DFT results

- the 180° domain wall on (010) in polar orthorhombic (Pca21) Hf0.250Zr0.750O2, with the tetragonal pattern reversed and the polar layers in register, which is locally Pbca, one random arrangement of 168 sites: r²SCAN on r²SCAN+rVV10 geometries (remark: not checked against measurements) domain wall energy -16 mJ/m², mean barrier for the wall to move one step, held flat (with oxygen crossing the cation plane) 229 mJ/m²
- 180° wall between polar domains on the (21-30) plane of wurtzite GaN, IDB* inversion domain boundary, kinks every 2½ unit cells, wall step by motion of these kinks, biaxial strain of -4% normal to the c axis: HSE06 on r²SCAN+rVV10 geometries (remark: not checked against measurements) domain wall energy 441.4 mJ/m², energy barrier for domain-wall motion by one step, per unit area 293.1 mJ/m²
- (100) 180° domain wall in orthorhombic Pca21 Hf0.5Zr0.5O2, with the tetragonal pattern kept and the polar layers shifted by half a cell, cations ordered in planes that alternate along c, at -3% biaxial strain across the polar axis: PBEsol (remark: not checked against measurements) domain wall energy 495.7 mJ/m², wall-migration barrier for the entire wall advancing one step, each O staying in its own cation tetrahedron 10.7 mJ/m², change in polarization across the wall, with oxygen staying in its cation tetrahedron 127.9 μC/cm2
- the 180° domain wall on (11-20) in wurtzite Al0.833Sc0.083Y0.083N, the armchair inversion boundary, one random arrangement of 240 sites: LDA on r²SCAN+rVV10 geometries (remark: not checked against measurements) domain wall energy 250 mJ/m², mean barrier for uniform one-step translation of the domain wall without kinks or nuclei 223 mJ/m²